Simulation summary

According to GW (G0W0@r²SCAN), AlHfTaO6 in P42nm (on the lattice of AlGeTaO6) has a theoretical lowest direct bandgap of 4.757 eV.